Computed values

Q: What does r²SCAN+rVV10 give for the reaction Mo(CO)6 → Mo(CO)5* + CO* at a full inhibitor layer of isopropanol (bound by iPrOH → C3H7O* + ½ H2; 3.9 per nm²), less one molecule per cell, on Mo (110), bare (slab cell with a surface area of 1.54 nm²) (remark: not checked against measurements; the inhibitors move aside, over an unknown barrier)?
A: The reaction energy (from the separated reactants to the adsorbed products) is -4.89 eV.

Q: What does ωB97X-D3(BJ) give for the pre-reaction complex of the gas-phase oxidative addition RhCl(CO) + HI → RhHClI(CO) (triplet spin state)?
A: The entropy at 298 K and 1 bar relative to the separated reactants is -109.9 J/(mol K), the total Hirshfeld charge on the first reactant's atoms is -0.18 e and the net spin population on the first reactant's atoms is 1.88.

Q: What does r2SCAN meta-GGA give for an O atom (bonded to 2 In and 1 Zn; 3.33 Å from the defect) at an O vacancy (charge +2; the missing O was bonded to 1 In, 2 Ga and 1 Zn; nearest metals Zn at 2.0 Å, In at 2.1 Å, Ga at 2.2 Å, Ga at 2.3 Å and In at 3.7 Å) in amorphous 3:1:2 indium-gallium-zinc oxide (remark: such values missed their lab check; a learned potential made the glass; includes a lasting rearrangement of the glass)?
A: The quadrupole coupling C_Q of ¹⁷O is 5.59 MHz and the field-gradient asymmetry η is 0.29.

Q: What does harmonic transition-state theory on RPBE//rev-vdW-DF2 give for the elementary step SiBr2* + * → SiBr* + Br* on Mo3Si(110) with Si termination?
A: The log10 of the forward rate constant in s⁻¹ (200 °C) is 9.9, the log10 of the forward rate constant in s⁻¹ (300 °C) is 10.5, the log10 of the forward rate constant in s⁻¹ (400 °C) is 10.8, the log10 of the backward rate constant in s⁻¹ (300 °C, per site at unit coverages) is 9.0 and the log10 of the reaction probability per collision from the gas (300 °C) is 0.0.

Task: estimate the PBE0-D3(BJ)//ωB97X-D3(BJ) result for SFBr → SF + Br (gas phase) (remark: not checked against measurements).
Answer: bond dissociation energy at 0 K 2.35 eV

Q: What does optB88-vdW//rev-vdW-DF2 give for AlCl adlayer on the Al-terminated Al3Ti (110) facet (lateral cell area: 1.4 nm²) (remark: not checked against measurements)?
A: The mean adsorption energy per adsorbate (negative if bound) (0.7 per nm²) is -1.98 eV, the mean adsorption energy per adsorbate (negative if bound) (2.9 per nm²) is -1.93 eV, the mean adsorption energy per adsorbate (negative if bound) (5.7 per nm²) is -1.90 eV, the mean adsorption energy per adsorbate (negative if bound) (7.1 per nm²) is -1.88 eV and the mean adsorption energy per adsorbate (negative if bound) (10.0 per nm²) is -1.73 eV.

Task: estimate the ωB97X-D3(BJ) result for the gas-phase reaction HN(CH3)2 + Si(OH)3(Si(OH)3) → SiH(OH)3 + Si(OH)3(N(CH3)2) (second reactant: a molecular model of an oxygen vacancy, which is an Si-Si bond; surface modeled: silica).
Answer: transition-state entropy at 298 K and 1 bar (relative to the separated reactants, singlet path, step 1 of 2) -199.8 J/(mol K) and zero-point contribution to the transition-state enthalpy (relative to the separated reactants, singlet path, step 1 of 2) 13.0 kJ/mol

Q: What does r²SCAN with semicore states give for an O atom (bonded to 1 In, 1 Ga and 1 Zn at 1.78 to 2.15 Å) in InGaZnO4 in a low-density amorphous state at 5.53 g/cm³ (sample 4, generated by quenching, no defect introduced) (remark: such values missed their lab check; a learned potential made the glass)?
A: The quadrupole coupling C_Q of ¹⁷O is 5.35 MHz.

Q: What does r²SCAN+rVV10 give for the reaction Mo(CO)6 → Mo(CO)5* + CO (neutral ligand's displacement) on β-Si3N4(0001) bearing 6.0 NH2 groups and 6.0 NH groups per nm² (lateral cell area of 1.50 nm²)?
A: The length of the new Mo-N bond in the product is 2.39 Å.

Task: estimate the RPBE result for O2 adsorbed on TiN(111) terminated by a complete O layer on the sites of the next N layer (intact molecule, surface coverage 1.08 nm^-2) (remark: an idealized termination; at best metastable, as a reacted form is lower in r2SCAN+rVV10; a bond of the surface opens).
Answer: shortest bond from adsorbate O to surface Ti 1.81 Å

Q: What does scalar-relativistic ωB97M-V give for the titanium–lutetium neutral-atom pair in isolation (lowest-lying state found, classical elastic scattering, repulsive part of the interaction, vs. relative kinetic energy) (remark: not checked against measurements)?
A: The momentum-transfer cross section (at 100 eV) is 4.03 Å², the momentum-transfer cross section (at 300 eV) is 2.56 Å², the momentum-transfer cross section (at 1000 eV) is 1.44 Å² and the momentum-transfer cross section (at 3000 eV) is 0.769 Å².

Q: What does harmonic transition-state theory on rev-vdW-DF2 give for H loss from adsorbed SiH4 to give SiH3* and H* on Co/Si-terminated CoSi(100) with 20.5 atoms/nm² of predeposited Co (lateral cell area: 1.17 nm²) (remark: this method missed its lab check on clean surfaces' barriers; it may split as it lands; the barrier may be too low, as DFT didn't follow the whole path)?
A: The log10 of the forward rate constant in s⁻¹ (200 °C) is 12.6, the log10 of the forward rate constant in s⁻¹ (300 °C) is 12.6 and the log10 of the forward rate constant in s⁻¹ (400 °C) is 12.6.

Task: estimate the r²SCAN+rVV10 result for a free-standing (-111) slab of monoclinic (P21/c) ZrO2 with 3 cation layers (zero adsorbate coverage) (remark: not checked against measurements).
Answer: spacing between cation layers 1 and 2 (counted from the surface, mean of both faces) 3.178 Å

Task: estimate the HSE06 hybrid DFT result for an antimony substitutional on silicon in alpha-quartz SiO2 (ground-state structure at each charge state q) (remark: the supercell may bias an open shell's anisotropy; not checked against measurements).
Answer: transition level above the valence band top at a hydrostatic volume change of -1.5% (0/-1) 4.099 eV, transition level above the valence band top at a hydrostatic volume change of +1.5% (0/-1) 4.016 eV, transition level above the valence band top at -2% biaxial strain in the (001) plane (0/-1) 4.145 eV, transition level above the valence band top at -1% strain under uniaxial stress along [100] in the most favourable orientation (0/-1) 4.085 eV and transition level above the valence band top at +1% strain under uniaxial stress along [100] in the most favourable orientation (0/-1) 4.025 eV

Q: What does DFT-LDA give for rutile TiO2 with 4 Al for Ti and 2 O vacancies in 12 formula units (one quasi-random cell, stress-free, space group Pm, the ideal rutile cell's axes a ≤ b, single domain at 0 K and fixed strain) (remark: the same calculation in r2SCAN+rVV10 missed its lab check; undoped rutile TiO2 comes out much too soft)?
A: The permittivity between fields of ±1 MV/cm (along b) is 36.7, the polarization induced by 1 MV/cm (along b, in the stiffer sense) is 3.15 μC/cm², the energy density stored at 1 MV/cm (along b, in the stiffer sense) is 1.56 J/cm³, the polarization induced by 1 MV/cm (along b, in the softer sense) is 3.17 μC/cm² and the energy density stored at 1 MV/cm (along b, in the softer sense) is 1.57 J/cm³.

Q: What does optB88-vdW//rev-vdW-DF2 give for the cleavage of adsorbed SiBr3Cl into adsorbed SiBr2Cl and one Br adatom on the Si-terminated (021) face of TiSi2 in the C49 structure (lattice constants ordered a < c < b) (remark: the same calculation in rev-vdW-DF2 missed its lab check; DFT didn't follow the whole path)?
A: The activation barrier from the adsorbed reactant is 0.46 eV and the energy of the transition state relative to the gas-phase reactant is -0.10 eV.